Computed values

GaN(10-10), with one F on each top Ga and one H on each top N, after adsorbing 2.0 HF per nm², reaction HF(g) → HF(surface, split or whole), 0.99 nm² cell by RPBE//r2SCAN+rVV10 (remark: not checked against measurements) -> mean energy of reaction for building up this coverage from zero -0.19 eV, mean differential reaction energy over the coverage step from 1.0 per nm² to this coverage -0.19 eV
InP (110) surface, bare before adsorption, with 2.7 × 10¹⁴ Br atoms/cm² adsorbed, reaction 1/2 Br2(g) → Br(surface), 1.47 nm² supercell by rev-vdW-DF2//r2SCAN+rVV10 (remark: r2SCAN+rVV10 missed its lab check on metals; a rebuilt layer, which a real surface needn't reach) -> mean energy of reaction for building up this coverage from zero -1.65 eV, mean differential reaction energy over the coverage step from 1.4 per nm² to this coverage -1.95 eV